First-principles data

## trigonal In3AsSb2 in P-3m1, (10-10) face, 14.2-Å-thick slab
GGA-PBEsol results
mean distance to the nearest neighbour: 2.851 Å
distance between the film's outermost nuclei: 13.42 Å
shortest distance between two atoms: 2.692 Å